Calculated properties

[r²SCAN's bands fitted to HSE06's (with spin-orbit coupling)] SrNb₈O₁₄ (Pbam, No. 55): HSE06 band gap of the underlying bands, including spin–orbit coupling = 0.92 eV